First-principles data

- Y4LuP5 (space group I4/m): PBEsol computed band gap 0.00 eV
- Ta$_{6}$FeAlGa (space group P$\bar{6}$), [0001] axis strained by +1%, remaining dimensions unchanged: PBEsol computed band gap 0.00 eV
- CoNi$_{4}$Al$_{5}$ (space group P3m1), under 2 GPa pressure: SOGGA net magnetic moment 0.11 μB/atom
- La$_{4}$Ge$_{2}$SSe (space group Cmmm), under 0.5 GPa pressure: PBEsol density of states within about 0.2 eV of the Fermi level 0.309 states/eV per atom
- defect chalcopyrite CdAl$_{2}$Te$_{4}$: PBEsol hole mass (harmonic mean over directions) 0.280 m_e
- Sr$_{8}$Ir$_{4}$CoPt$_{3}$ (space group R3m): r2SCAN formation energy -0.47 eV/atom
- antifluorite rubidium(I) oxide (space group Fm$\bar{3}$m), under 2 GPa pressure: GW (G₀W₀@HSE06) computed band gap 3.50 eV
- Ni$_{2}$Cu$_{3}$Au$_{3}$ (space group P2/m): PBEsol volume 13.4 Å³/atom
- HfZr$_{2}$GeO$_{8}$ (space group I4/mmm): r2SCAN formation energy -3.04 eV/atom
- Sc2InS (space group P63/mmc): PET-OMat-S (machine-learned potential) shear modulus (Hill average) 33.57 GPa, Young's modulus (Hill average) 87.07 GPa, elastic constant C11 103.0 GPa, elastic constant C12 49.82 GPa, elastic constant C13 55.05 GPa, elastic constant C33 120.5 GPa
- Bi$_{3}$SbSeTe$_{5}$ (space group Pm): rVV10 computed smallest direct gap 0.156 eV
- MgLa2GeO6 (space group R-3), -1% biaxial strain in the (0001) plane: r2SCAN energy relative to the unstrained cell 2.995 meV/atom, mean in-plane stress, positive in tension -3.715 GPa
- In$_{2}$AlP$_{2}$As (space group Cm): GW (G₀W₀@r2SCAN) computed smallest direct gap 1.780 eV
- CaInCl$_{6}$ (space group Fm$\bar{3}$m): PET-MAD-S 1.6 (machine-learned potential) formation energy -1.52 eV/atom
- Na$_{4}$BaAs$_{2}$ (space group R$\bar{3}$m): SevenNet-l3i5 (machine-learned potential) volume 27.7 Å³/atom
- CaRh$_{2}$O$_{6}$ (space group P$\bar{3}$1m): r2SCAN net magnetic moment 0.44 μB/atom